Calculated properties

1. Mo3N2 in R-3c, (10-11) surface, 8.3 Å film: PBEsol electron work function 4.17 eV
2. trigonal Al3Ga2InP6 in P3m1, V(Ga)^{0} defect (site 2 of 2), 48-atom cell, from the pure elements: LDA (remark: doubtful: it includes the strain energy of another functional's geometry) energy of formation 4.39 eV
3. orthorhombic ZrI2Cl in Amm2, Te(I) defect (site 2 of 3), 1 in 16: HSE06+D3(BJ) energy of substitution 0.98 eV
4. Cd2Zn5S6Se in R3m, neutral Cd-on-Zn antisite (site 1 of 5), 42-atom cell, from the pure elements: r2SCAN+D3(BJ) energy of formation 0.36 eV